rev-vdW-DF2 run on benzene adsorbed on bare Mo(110), coverage 0.89 × 10¹⁴ cm⁻², molecular state finished: shortest bond from adsorbate C to surface Mo = 2.21 Å